- NiSb (10-11) (P6_3/mmc) deposited on ZnSe (100) (F-43m): r²SCAN+rVV10 with HSE06 band edges (remark: this method failed a lab check: a barrier's change between two metals on one substrate) electron barrier 1.25 eV, hole barrier 1.09 eV
- Na/GaAs (100) contact: r²SCAN with HSE06 band edges (remark: this method failed a lab check: a barrier's change between two contacts on one III–V crystal; this method failed a lab check: a barrier's change between two nitrides or other such compounds on Si or Ge) electron barrier 0.475 eV, hole barrier 0.751 eV
- Fm-3m Cu(100) on Fm-3m CaO(100): r²SCAN+rVV10 with HSE06 band edges (remark: this method failed a lab check: a barrier's change between two metals on one substrate) electron barrier 2.49 eV, hole barrier 2.82 eV
- Ti5Ge3/InAs (110) contact: r²SCAN with HSE06 band edges (remark: this method failed a lab check: a barrier's change between two contacts on one III–V crystal; this method failed a lab check: a barrier's change between two nitrides or other such compounds on Si or Ge) electron barrier -0.248 eV, hole barrier 0.498 eV
- In (101) (I4/mmm) deposited on LaOF (001) (P4/nmm): r²SCAN+rVV10 with HSE06 band edges (remark: this method failed a lab check: a barrier's change between two metals on one substrate) electron barrier 2.76 eV, hole barrier 3.63 eV
- monolayer ZrSe2 on VN(100): r²SCAN+rVV10 with HSE06 band edges (remark: this method failed a lab check: a barrier's change between two contacts, against spectra) electron barrier 0.243 eV, hole barrier 0.799 eV
- amorphous Al2O3 on GaN: r²SCAN with hybrid band edges (remark: a learned potential made the glass; this method failed a lab check: barrier for electrons) electron barrier 2.53 eV; vs expt.: the interface of GaN with Al2O3: conduction band offset 2.1 eV (in size, film, plasma-enhanced ALD Al2O3, XPS and UPS)
- CoSi2/Cd2SeTe (001) contact: r²SCAN with HSE06 band edges (remark: this method failed a lab check: a barrier's change between two contacts on one III–V crystal; this method failed a lab check: a barrier's change between two nitrides or other such compounds on Si or Ge) electron barrier 0.542 eV, hole barrier 0.555 eV
- P-6m2 WN(0001) on C2/c GdNbO4(110): r²SCAN+rVV10 with HSE06 band edges (remark: this method failed a lab check: a barrier's change between two metals on one substrate; 4f levels left out) electron barrier 1.10 eV, hole barrier 4.08 eV
- R-3m LiPb(10-11) on Fm-3m NaCl(100): r²SCAN+rVV10 with HSE06 band edges (remark: this method failed a lab check: a barrier's change between two metals on one substrate) electron barrier 0.876 eV, hole barrier 5.81 eV
- I4/mmm MoSi2(001) on Fm-3m CaO(100): r²SCAN+rVV10 with HSE06 band edges (remark: this method failed a lab check: a barrier's change between two metals on one substrate) electron barrier 1.99 eV, hole barrier 3.32 eV
- Y4C5 (100) (Pbam) deposited on Li2S (110) (Fm-3m): r²SCAN+rVV10 with HSE06 band edges (remark: this method failed a lab check: a barrier's change between two metals on one substrate) electron barrier 1.43 eV, hole barrier 2.89 eV